First-principles data

[DFT-LDA] NbOI2-type NbOBr2 monolayer, at -2% biaxial strain, relaxed from a polar start (remark: not checked against measurements; it has no polar well): lattice constant along the metal-oxygen chain axis = 3.738 Å, lattice constant along the halogen-bridged axis = 6.765 Å, geometric thickness (between the outermost planes of atomic centers) = 4.17 angstrom, metal dimerization (long minus short metal-metal distance across the halogen bridges) = 0.890 Å, 2D stress along the metal-oxygen chain axis (positive if tensile) = -4.52 N/m, 2D stress along the halogen-bridged axis (positive if tensile) = -1.36 N/m